Calculations on Br₆KNaPb₂ [R3, rhombohedral] with PBEsol yield a lowest optical phonon at the zone centre (negative if imaginary) of 36.70 cm⁻¹, a mean electronic relative permittivity of 4.253, a long-wavelength refractive index (mean over directions) of 2.062 and a birefringence (extraordinary less ordinary index) of 0.016.

With r²SCAN, we obtain for Cu₂O₂Sr [I4₁/amd, tetragonal] a formation energy of -1.5 eV/atom.

With PBEsol, we obtain for hexagonal FeGe [P6/mmm] (-1.5% biaxial strain in the (10-10) plane) a lowest optical phonon at the zone centre (negative if imaginary) of 124.4 cm⁻¹.

With r²SCAN, we obtain for Ca₂Ge₃Mn₄Pb [Amm2, orthorhombic] (remark: doubtful) a lowest optical phonon at the zone centre (negative if imaginary) of 60.77 cm⁻¹.

Calculations on Au₂CaGaGe [I4mm, tetragonal] with SG4 yield a volume of 20 Å³/atom.

Calculations on ClO₂Rb [Cmcm, orthorhombic] (+1% biaxial strain in the (001) plane, other dimensions held) with LDA yield an energy relative to the unstrained cell of 0.766 meV/atom and a mean in-plane stress, positive in tension of 0.660 GPa.

With r²SCAN, we obtain for Li₂Na₂P₂Sr [R-3m, rhombohedral] a formation energy of -0.8 eV/atom.

With PET-MAD-S 1.6 (machine-learned potential), we obtain for strontium hexafluorozirconate [P312, trigonal] a volume of 18 Å³/atom.

Calculations on CoCs₂FS₂ [P-3m1, trigonal] (+2.25% uniaxial strain along [0001]) with PET-OMAD-S (machine-learned potential) yield a volume of 21 Å³/atom.

With PBEsol, we obtain for BBa₂BrO₃ [P321, trigonal] a highest zone-centre vibration of the computed cell of 1207 cm⁻¹, an elastic constant C11 of -23.80 GPa, an elastic constant C12 of 97.80 GPa, an elastic constant C13 of 9.93 GPa, an elastic constant C33 of 26.13 GPa and an elastic constant C44 of 3.48 GPa.

Calculations on O₄SnTi [I-4m2, tetragonal] with HSE06 yield a calculated band gap of 4.0 eV.

Calculations on In₂N₃Sc [Immm, orthorhombic] with r2SCANh yield a calculated smallest direct gap of 2.489 eV.

With DD-r2SCANH, we obtain for Ca5B3O9F [Cm] (+0.75% uniaxial strain along [010]) a calculated band gap of 8.1 eV.

With B1WC, we obtain for HIOZr [R-3m, rhombohedral] a calculated band gap of 3.1 eV.

With WC, we obtain for Au₄Mg₂S₅Se₃ [P1, triclinic] (remark: doubtful) a hole mass (harmonic mean over directions) of 1.090 m_e.

With MACE-MPA-0 (machine-learned potential), we obtain for D03 Fe₃Ge (+3% biaxial strain in the (110) plane) an energy relative to the unstrained cell of 20.31 meV/atom and a mean in-plane stress, positive in tension of 8.442 GPa.